HSE06-D3(BJ)//r2SCAN+rVV10 gives the reaction O-H* + O-AlMe(OiPr)* → (O)2Al(OiPr)* + CH4 (later ligand exchange; following O-H* + AlMe2(OiPr) → O-AlMe(OiPr)* + CH4; the grafted Al is bonded to one O and one OH of the surface) on hydroxylated α-cristobalite SiO2(101) (single silanols, 4.9 OH/nm²) (in-plane supercell area of 1.63 nm²) (remark: not checked against measurements) an E(separated products) − E(initial state) of -0.48 eV, an energy change to the adsorbed products, before desorption of -0.65 eV and a ΔE for desorption of the volatile product of 0.17 eV.

r2SCAN on HSE06 geometries predicts that the F-Ti pair (FO–TiHf) in baddeleyite-type hafnium oxide (charge 0, spin 1/2, on the O site with 3 Hf at a mean 2.08 Å, about C1 symmetry, nucleus: O with 1 Ti at 2.00 Å and 2 Hf at 2.04 to 2.11 Å, 2.0 Å from the atom with the most spin) (remark: in a test radical the isotropic part was over 25% off the all-electron value) has a ¹⁷O isotropic hyperfine coupling constant of 4.42 MHz and an A_dip(¹⁷O) (A∥ = A_iso + 2A_dip) of -0.97 MHz.